Computed values

Compound; Space group; Case; Functional; Remark; Result
Pb2Ga2Au5; C2/m; -; DFT-r2SCAN; -; calculated band gap 0.00 eV
LaNa2SbTeS3; Pm; -; r2SCAN+D3(BJ)-ATM; doubtful; hole mass (harmonic mean over directions) 0.678 m_e
ordered Ba0.8Sr0.2Zn; P4/mmm; -; DFT-r2SCAN; -; "lattice constant a 4.024 Å; lattice constant c 20.34 Å; density 4.859 g/cm³; mean distance to the nearest neighbour 3.482 Å; shortest distance between two atoms 3.399 Å"
ordered Zr0.75Ti0.25S2; R-3m; isolated sheet, 3-layer; HSE06+D3; -; "mean distance to the nearest neighbour 2.484 Å; height between the outermost atoms 15.23 Å; mean spacing of the layers 6.153 Å"